Calculated properties

We ran r2SCAN meta-GGA on Sc-substituted wurtzite AlN (16.7% cation-site substitution) ((0001) film, -2% biaxial strain, Al40Sc8N48 SQS cell, homogeneous polarization switching via the h-BN-like structure) (remark: not checked against measurements) and found that its polarization switching barrier is 497.4 meV per formula unit and its energy offset of the reversed-polarization state from the starting state, without dopant migration is 1.4 meV per formula unit.

We ran DFT (PBEsol) on In-substituted wurtzite Al0.75Sc0.25N (2.08% cation-site substitution) (zero stress, one Al35Sc12InN48 SQS supercell, best unconstrained minimum-energy path found for switching 48 f.u.) (remark: not checked against measurements) and found that its polarization switching barrier is 73.9 meV per formula unit.

When ZrO2 (Pca2₁) ((001) film, -1% biaxial strain, homogeneous switching via Pbcm with O crossing the cation planes) is calculated with r2SCAN meta-GGA (remark: not checked against measurements), the polarization switching barrier is 140.1 meV per formula unit and the spontaneous polarisation along c, taken as half the switched charge is 66.5 μC/cm2.

We ran r2SCAN+rVV10 on Yb-substituted wurtzite AlN (33.3% cation-site substitution) (zero stress, one Al32Yb16N48 SQS supercell, best unconstrained minimum-energy path found for switching 48 f.u.) (remark: not checked against measurements) and found that its polarization switching barrier is 47.2 meV per formula unit.

When polar orthorhombic ZrO2 (space group 29) with a cation-site Ge fraction of 6.25% ((001)-oriented film at +2% epitaxial strain, biaxial, one Zr30Ge2O64 special quasirandom structure, uniform switching through the t-phase) is calculated with r2SCAN+rVV10 (remark: not checked against measurements; the path passes a structure below both polar states), the polarization switching barrier is 12.0 meV per formula unit.

We ran DFT-LDA on Pca2₁ HfO2 with 12.5% V on cation sites and 6.25% N on anion sites (0 GPa, one Hf28V4O60N4 quasirandom supercell, spatially uniform +P to −P switching, tetragonal pathway) (remark: not checked against measurements; the tetragonal structure is distorted) and found that its polarization switching barrier is 75.8 meV per formula unit, its energy offset of the reversed-polarization state from the starting state, without dopant migration is 25.1 meV per formula unit and its spontaneous polarisation along c, taken as half the switched charge is 44.9 μC/cm2.

When Be-substituted wurtzite ZnO (16.7% cation-site substitution) (zero stress, one Zn40Be8O48 SQS supercell, best unconstrained minimum-energy path found for switching 48 f.u.) is calculated with HSE06 on r2SCAN+rVV10 geometries (remark: not checked against measurements), the polarization switching barrier is 45.7 meV per formula unit.

When polar orthorhombic (Pca21) ZrO2 with Nb on 12.5% of the cation sites and N on 6.25% of the anion sites (stress-free, one quasi-random Zr28Nb4O60N4 cell, uniform polarization reversal through the tetragonal structure) is calculated with r2SCAN meta-GGA (remark: not checked against measurements; the tetragonal structure is distorted), the polarization switching barrier is 37.3 meV per formula unit, the energy offset of the reversed-polarization state from the starting state, without dopant migration is -0.2 meV per formula unit and the spontaneous polarisation along c, taken as half the switched charge is 52.0 μC/cm2.

We ran r2SCAN+rVV10 on Pca21-phase HfO2 with tin on 6.25% of its cation sites and charge-uncompensated vacancies on 1.56% of its O sites (zero stress, one Hf30Sn2O63 SQS supercell, best unconstrained minimum-energy path found for switching 32 f.u.) (remark: not checked against measurements; the path passes a structure below both polar states; the saddle is unconfirmed; a path that begins at a vacancy wasn't tried) and found that its polarization switching barrier is 65.1 meV per formula unit.

We ran DFT-LDA on polar orthorhombic (Pca21) ZrO2 with Sn on 25% of the cation sites (stress-free, one quasi-random Zr24Sn8O64 cell, lowest unconstrained path found for polarization reversal in 32 formula units) (remark: not checked against measurements; its saddle is one of uniform reversal) and found that its polarization switching barrier is 17.8 meV per formula unit.

We ran DFT-LDA on polar orthorhombic (Pca21) Hf0.5Zr0.5O2 with Lu on 6.25% of the cation sites and Ta on 6.25% of the cation sites (all stresses relaxed to zero, one SQS model Hf14Zr14Lu2Ta2O64, homogeneous (not domain-wall) switching with polar and spacer layers swapped) (remark: not checked against measurements; the band's highest image may be no saddle; another path to the same state is lower) and found that its polarization switching barrier is 136.1 meV per formula unit.

When HfO2:Er (Pca2₁, 12.5% cation-site substitution, 3.12% of O sites vacant for charge balance) (unstressed, one Hf28Er4O62 SQS, uniform polarization inversion, SA-type oxygen displacement across the cation planes, Pbcm structure on the path) is calculated with DFT (PBEsol) (remark: not checked against measurements), the polarization switching barrier is 177.0 meV per formula unit, the energy offset of the reversed-polarization state from the starting state, without dopant migration is 19.3 meV per formula unit and the spontaneous polarisation along c, taken as half the switched charge is 69.7 μC/cm2.

We ran DFT (PBEsol) on ZrO2:Y (Pca2₁, 6.25% cation-site substitution, 1.56% of O sites vacant for charge balance) (all stresses relaxed to zero, one SQS model Zr30Y2O63, homogeneous (not domain-wall) switching with polar and spacer layers swapped) (remark: not checked against measurements) and found that its polarization switching barrier is 32.5 meV per formula unit, its energy offset of the reversed-polarization state from the starting state, without dopant migration is 16.4 meV per formula unit and its spontaneous polarisation along c, taken as half the switched charge is 48.2 μC/cm2.

When HfO2:Mn (Pca2₁, 3.12% cation-site substitution, 1.56% of O sites vacant for charge balance) (all stresses relaxed to zero, one SQS model Hf31MnO63, homogeneous (not domain-wall) switching with polar and spacer layers swapped) is calculated with DFT-LDA (remark: not checked against measurements; another path to the same state is lower), the polarization switching barrier is 140.8 meV per formula unit.

We ran r2SCAN meta-GGA on wurtzite ZnO with Mg on 50% of the cation sites ((0001) film at -3% biaxial strain, one quasi-random Zn24Mg24O48 cell, uniform polarization reversal through the layered hexagonal structure) (remark: not checked against measurements) and found that its polarization switching barrier is 364.2 meV per formula unit and its energy offset of the reversed-polarization state from the starting state, without dopant migration is -0.1 meV per formula unit.

We ran DFT (PBEsol) on Ga-substituted wurtzite Al0.75Sc0.25N (8.33% cation-site substitution) ((0001) epitaxial film, -2% biaxial strain, alloy modeled by one Al32Sc12Ga4N48 SQS, polarization reversal of 48 formula units along the lowest path found without constraints) (remark: not checked against measurements) and found that its polarization switching barrier is 84.3 meV per formula unit.